| Crystal | Symmetry | System | Functional | Result |
|---|---|---|---|---|
| BSi2P | I-42d | at 8 GPa | DFT (PBEsol) | softest optical mode frequency at q = 0 (negative if unstable) 182.6 cm⁻¹ |
| intermetallic Pd₈Al | I4/mmm | - | DFT (PBEsol) | softest optical mode frequency at q = 0 (negative if unstable) 111.9 cm⁻¹ |
| GeAs₂Te₄ | R-3m | -3.6% strain applied along the [1-100] axis | r2SCAN+rVV10 | softest optical mode frequency at q = 0 (negative if unstable) -69.09 cm⁻¹ |
| barium calcium iridium germanide (BaCaIr₂Ge₆) | Amm2 | 6 GPa | r2SCAN meta-GGA | softest optical mode frequency at q = 0 (negative if unstable) 81.86 cm⁻¹ |
| Rb₂TeCl₂Br₄ | I4/m | - | HSE06 hybrid DFT | softest optical mode frequency at q = 0 (negative if unstable) -25.07 cm⁻¹ |
| B₅PAsSb₃ | R3m | +1.5% equibiaxial strain in (10-10), other strain components zero | CHGNet 0.3.0 (machine-learned potential) | softest optical mode frequency at q = 0 (negative if unstable) 47.34 cm⁻¹ |
| ZnIn2GeO6 | P-3m1 | - | BEEF-vdW | softest optical mode frequency at q = 0 (negative if unstable) -47.67 cm⁻¹ |
| AuRhF4 | Cmmm | on the lattice of AgRhF4 | HSE06+D3(BJ) | softest optical mode frequency at q = 0 (negative if unstable) -73.47 cm⁻¹ |
| CdHg3S3Te | Pmn21 | - | Stillinger-Weber (force field) | softest optical mode frequency at q = 0 (negative if unstable) 49.23 cm⁻¹ |
| RuB | P-6m2 | +1% biaxial strain in the (10-10) plane | SG4 | softest optical mode frequency at q = 0 (negative if unstable) 543.3 cm⁻¹ |
| K₂NaH₂F | Cm | biaxial ε∥ = -2.4%, (001) plane | r2SCAN meta-GGA | softest optical mode frequency at q = 0 (negative if unstable) 69.17 cm⁻¹; average high-frequency dielectric constant 2.434; orientationally averaged refractive index in the long-wavelength limit 1.560 |
| intermetallic Pt₅Ga | Cmmm | - | r2SCAN meta-GGA | softest optical mode frequency at q = 0 (negative if unstable) 82.65 cm⁻¹ |
| nickel trialuminide | C2/m | under uniaxial strain of +2% in the [100] direction, other dimensions fixed | MEAM (force field) | softest optical mode frequency at q = 0 (negative if unstable) 146.5 cm⁻¹ |
| Mg₂PbSiP₄ | I-4 | - | DFT (PBEsol) | softest optical mode frequency at q = 0 (negative if unstable) 80.24 cm⁻¹ |
| niobium tungsten hafnium carbide (NbWHfC₃) | P3m1 | - | PET-MAD-S 1.6 (machine-learned potential) | softest optical mode frequency at q = 0 (negative if unstable) 91.99 cm⁻¹ |
| zinc oxide | P6₃mc | +1% equibiaxial strain in (11-20), other strain components zero | r2SCAN meta-GGA | softest optical mode frequency at q = 0 (negative if unstable) 30.87 cm⁻¹ |